Calculated properties

electron-induced heterolytic cleavage MgI(OH) → Mg(OH)⁺ + I⁻ in the gas phase by ωB97M-V//ωB97X-D3(BJ) (remark: not checked against measurements) => thermochemical threshold energy at 0 K 7.86 eV
gas-phase dissociative ionization e⁻ + Ga(OiPr) → Ga + OiPr⁺ (rearranged) + 2 e⁻ by r2SCAN-D4//ωB97X-D3(BJ) (remark: not checked against measurements) => thermochemical threshold energy at 0 K 9.71 eV
gas-phase dissociative attachment (e + Al(OH)2 → OH⁻ + Al(OH)) by r2SCAN-D4//ωB97X-D3(BJ) (remark: not checked against measurements) => thermochemical threshold energy at 0 K 1.96 eV
electron-impact ion-pair formation of Sb⁺ and I⁻ from gas-phase SbI by r2SCAN-D4//ωB97X-D3(BJ) (remark: not checked against measurements; an atom's spin-orbit lowering may be too small) => thermochemical threshold energy at 0 K 8.05 eV
gas-phase dissociative ionization e⁻ + TeCl(OMe) → TeCl⁺ + OCH3 + 2 e⁻ by r2SCAN-D4//ωB97X-D3(BJ) (remark: not checked against measurements) => thermochemical threshold energy at 0 K 10.83 eV
the gas-phase dissociative ionization e⁻ + InH3(NCMe) → InH3⁺ (as loosely held pieces) + MeCN + 2 e⁻, NCMe: acetonitrile by PBE0-D3(BJ)//ωB97X-D3(BJ) (remark: not checked against measurements) => thermochemical threshold energy at 0 K 9.99 eV
gas-phase dissociative ionization e⁻ + Ga(EtCp)Me → Ga(EtCp)⁺ + CH3 + 2 e⁻ by ωB97M-V//ωB97X-D3(BJ) (remark: not checked against measurements) => thermochemical threshold energy at 0 K 8.08 eV
gas-phase dissociative ionization e⁻ + Y(OMe)2 → Y(OMe)⁺ + OCH3 + 2 e⁻ by CCSD(T)//ωB97X-D3(BJ) (remark: not checked against measurements) => thermochemical threshold energy at 0 K 10.44 eV
dissociative attachment process e + GeH3Cl → H + GeH2Cl⁻ in the gas phase by PBE0-D3(BJ)//ωB97X-D3(BJ) (remark: not checked against measurements) => thermochemical threshold energy at 0 K 1.14 eV
dissociative attachment process e + GeF3(OH) → F + GeF2(OH)⁻ in the gas phase by r2SCAN-D4//ωB97X-D3(BJ) (remark: not checked against measurements) => thermochemical threshold energy at 0 K 2.05 eV
the gas-phase dissociative ionization e⁻ + RhCp(NH3) → Rh(NH3)⁺ + Cp + 2 e⁻ by r2SCAN-D4//ωB97X-D3(BJ) (remark: not checked against measurements) => thermochemical threshold energy at 0 K 9.58 eV
gas-phase dissociative ionization e⁻ + Ga(EtCp) → Ga⁺ + EtCp + 2 e⁻ by ωB97M-V//ωB97X-D3(BJ) (remark: not checked against measurements) => thermochemical threshold energy at 0 K 9.43 eV